Zr$_5$C$_4$ [R$\bar{3}$m] was studied in r²SCAN, where its width of the photon-energy interval showing hyperbolic behaviour equals 0.00 eV, its CIE 1976 a,b chroma equals 8, its L* equals 72, its CIELAB a* equals 5, its color coordinate b* equals -5.7 and its smallest eigenvalue of the plasma frequency tensor equals 2.00 eV. The (001) surface of YMoB3 [P21/m] was studied in r²SCAN, where its γ$_{surf}$ equals 2.46 J/m2. K$_2$Pb$_2$Ge$_2$O$_7$ [P$\bar{3}$] was studied in r²SCAN, where its heat of formation equals -1.76 eV/atom. Within r²SCAN, imiterite (Ag$_2$HgS$_2$) [P2$_1$/c] is found to have a heat of formation of -0.17 eV/atom. Within r²SCAN, Heusler Rh$_2$MnSn [Fm$\bar{3}$m] is found to have a K$_0$ of 187 GPa. Within r²SCAN, monoclinic double perovskite Sr$_2$MnTeO$_6$ is found to have a total magnetic moment per atom of 0.00 μB per atom. Within r²SCAN+rVV10, Hg$_2$SnSe$_4$ [I$\bar{4}$] is found to have a lattice thermal conductivity κ$_a$ at 300 K from r2SCAN BTE calculations of 1.07 W/m-K, a b-axis lattice thermal conductivity at 300 K from the Boltzmann transport equation with r2SCAN of 1.07 W/m-K, a lattice thermal conductivity along the c axis at 300 K (BTE, r2SCAN) of 0.77 W/m-K, a phonon mean free path at which the normalized cumulative κ$_L$ reaches 0.5 (BTE with r2SCAN, T = 300 K) of 41.5 nm, an average LTC at 300 K excluding isotope scattering, from r2SCAN Boltzmann transport calculations of 0.99 W/m-K and a four-phonon (4ph) share of scattering among the phonons responsible for heat transport at 300 K from the Peierls–Boltzmann equation in r2SCAN of 22.0 %. Within phonons alone in PBEsol, with the spins held in order, at 300 K, Mn3Ni5 [Cmmm] is found to have an electron mean free path due to electron-phonon scattering at 300 K of 10.0 nm and a phonon contribution to the electrical resistivity at 300 K of 14.63 micro-ohm cm. Within HSE06, Cu$_2$ZnSnTe$_3$Se [Cm] is found to have a theoretical min. direct gap of 0.57 eV, a mass density of 5.83 g/cm3 and a decomposition energy (negative if stable) of 22 meV/atom. The (110) surface of CdIn$_2$Pb$_3$ [Cmmm] was studied in r²SCAN, where its work function φ equals 3.90 eV. Ca$_3$VN$_3$ [Cmcm] was studied in HSE06, on the structure from r²SCAN, where its high-frequency dielectric constant (HSE06) equals 6.33. LuGaO$_3$ [P6$_3$cm] was studied in r²SCAN+rVV10, where its mass density equals 8.31 g/cm3, its decomposition energy (negative if stable) equals 13 meV/atom and its E$_{coh}$ per atom equals 6.29 eV/atom. As measured, LuGaO3 (phase not stated) has a density of 8.8 g/cm³. Within r²SCAN, AgZn$_2$AlO$_4$ [I$\bar{4}$2m] is found to have a lattice thermal conductivity κ$_a$ at 300 K from r2SCAN BTE calculations of 4.56 W/m-K, a b-axis lattice thermal conductivity at 300 K from the Boltzmann transport equation with r2SCAN of 4.56 W/m-K, a lattice thermal conductivity along the c axis at 300 K (BTE, r2SCAN) of 3.66 W/m-K, a phonon mean free path at which the normalized cumulative κ$_L$ reaches 0.5 (BTE with r2SCAN, T = 300 K) of 12.6 nm, an average LTC at 300 K excluding isotope scattering, from r2SCAN Boltzmann transport calculations of 4.35 W/m-K and a four-phonon (4ph) share of scattering among the phonons responsible for heat transport at 300 K from the Peierls–Boltzmann equation in r2SCAN of 22.2 %. Within r²SCAN, Rb2Au3Sb4 [Fmmm] is found to have a mass density of 6.97 g/cm3, a decomposition energy (negative if stable) of 45 meV/atom, an E$_{coh}$ per atom of 2.76 eV/atom and an electronic DOS g(E$_F$) of 0.23 per eV per atom. Within r²SCAN, Ca$_4$TeSe$_3$ [R3m] is found to have an atomic volume of 37.3 Å³/atom. Within the Boltzmann equation for a metal (on r²SCAN's electron-phonon coupling, with PBEsol's spin-orbit correction), HfTi3N4 [Cmmm] is found to have an electron λ$_{mfp}$ (300 K, r2SCAN, any SOC correction applied) of 3.2 nm, a resistivity due to phonon scattering at 300 K, calculated with the r2SCAN functional and any correction for spin-orbit interaction of 23.17 micro-ohm cm, a ρ(300 K) for 8 nm × 8 nm wire (r2SCAN, SOC-corrected where applicable) of 27.3 micro-ohm cm, a Drude momentum relaxation time of electrons at 300 K in r2SCAN, with any spin-orbit coupling correction included of 4.4 fs, a r2SCAN electrical resistivity anisotropy ratio (max/min, including any SOC correction) of 1.11 and an electrical resistivity due to phonon scattering at 300 K in the direction of highest conductivity (r²SCAN plus any spin-orbit coupling correction) of 22.32 micro-ohm cm. SrCa$_2$O$_3$ [P$\bar{3}$m1] was studied in r²SCAN, where its lattice thermal conductivity κ$_a$ at 300 K from r2SCAN BTE calculations equals 9.52 W/m-K, its b-axis lattice thermal conductivity at 300 K from the Boltzmann transport equation with r2SCAN equals 9.52 W/m-K, its lattice thermal conductivity along the c axis at 300 K (BTE, r2SCAN) equals 8.28 W/m-K, its phonon mean free path at which the normalized cumulative κ$_L$ reaches 0.5 (BTE with r2SCAN, T = 300 K) equals 31.9 nm, its average LTC at 300 K excluding isotope scattering, from r2SCAN Boltzmann transport calculations equals 9.19 W/m-K and its four-phonon (4ph) share of scattering among the phonons responsible for heat transport at 300 K from the Peierls–Boltzmann equation in r2SCAN equals 6.5 %. Within r²SCAN, Sc3SiS2 [Immm] is found to have a twice the first moment of the Eliashberg function α²F(ω) of 208 meV² and a r2SCAN logarithmically averaged phonon energy ħω_log, with the spin-orbit coupling correction if any of 26.8 meV. Within r²SCAN+U, CdMnSnO4 [P4122] is found to have a total magnetic moment per atom of 0.00 μB per atom. CaPbTeO$_6$ [P312] was studied in a fit to the RPA's screening (on r²SCAN's bands), where its screening parameter μ equals 1.38 Å⁻¹. Y2CuSe [Cmcm] was studied in r²SCAN+rVV10, where its phonon mean free path at which the normalized cumulative κ$_L$ reaches 0.5 (BTE with r2SCAN, T = 300 K) equals 14.4 nm and its four-phonon (4ph) share of scattering among the phonons responsible for heat transport at 300 K from the Peierls–Boltzmann equation in r2SCAN equals 16.1 %. Within r²SCAN, Ti3In [I4/mmm] (no spin) is found to have a mass density of 5.96 g/cm3, an E$_{coh}$ per atom of 4.29 eV/atom and an electronic DOS g(E$_F$) of 0.73 per eV per atom. antiperovskite Mg$_3$AsN [Pm$\bar{3}$m] was studied in r²SCAN, where its total magnetic moment per atom equals 0.00 μB per atom. Within r²SCAN+rVV10, the (10$\bar{1}$2) surface of Y$_{10}$In$_3$Bi$_3$ [P$\bar{6}$2m] is found to have a γ$_{surf}$ of 1.13 J/m2. Within r²SCAN, Zr5CuSn3 [P63/mcm] is found to have a shear modulus of elasticity of 70 GPa and an elastic modulus (E) of 176 GPa. BaBiO3 [Pm-3m] was studied in r²SCAN, where its width of the transparency window above the lowest plasmon equals 0.93 eV, its width of the photon-energy interval showing hyperbolic behaviour equals 0.00 eV, its CIE 1976 a,b chroma equals 27, its L* equals 25, its CIELAB a* equals -5 and its color coordinate b* equals -26. Within Boltzmann equation in r²SCAN, LiGeTe$_2$ [P$\bar{1}$] is found to have a mean fractional phonon linewidth ⟨Γ/ω⟩ at T = 300 K from r²SCAN of 18.2 %. Within HSE06, Rb$_2$PdP$_2$ [Cmcm] is found to have a total magnetic moment per atom of 0.00 μB per atom. Within r²SCAN+U with independent particles and r²SCAN+U's gap, at long wavelengths, low-temperature orthorhombic La$_2$CuO$_4$ is found to have a zero-frequency birefringence at the independent-particle level of 0.166 and a long-wavelength refractive index (IPA) of 2.33. La$_3$YO$_6$ [R$\bar{3}$] was studied in PBE0, of the electrons alone, at long wavelengths, where its birefringence δ equals 0.024 and its refraction index equals 1.921. Tl$_3$VSe$_4$ [I$\bar{4}$3m] was studied in HSE06, where its theoretical band gap equals 2.31 eV. ThTl3 [Pm-3m] was studied in the Boltzmann equation for a metal (on r²SCAN's electron-phonon coupling, with PBEsol's spin-orbit correction), where its electron λ$_{mfp}$ (300 K, r2SCAN, any SOC correction applied) equals 5.7 nm, its resistivity due to phonon scattering at 300 K, calculated with the r2SCAN functional and any correction for spin-orbit interaction equals 23.44 micro-ohm cm, its ρ(300 K) for 8 nm × 8 nm wire (r2SCAN, SOC-corrected where applicable) equals 37.8 micro-ohm cm, its electron momentum relaxation time at 300 K (Drude model) equals 6.36 fs, its r2SCAN electrical resistivity anisotropy ratio (max/min, including any SOC correction) equals 1.00 and its electrical resistivity due to phonon scattering at 300 K in the direction of highest conductivity (r²SCAN plus any spin-orbit coupling correction) equals 23.44 micro-ohm cm.